When (111) cleavage through a layer of interstitial C in CoSi$_{2}$ (cobalt disilicide) (space group Fm-3m) (fluorite prototype, 2.05 C/nm² or 1 per 4 primitive cells in the plane, uncharged cell, cleavage between planes with d = 1.53 Å, Si outermost on both fracture surfaces) is calculated with r2SCAN (remark: not checked against measurements), the relaxed ΔW$_{sep}$ per C atom (bulk-to-surface E$_{seg}$, negative if embrittling) is -1.08 eV, the relaxed (W$_{sep}$ − W$_{sep}$,pure)/W$_{sep}$,pure is -10.6 % and the relaxed W$_{sep}$ (total for the two surfaces) is 3.00 J m-2.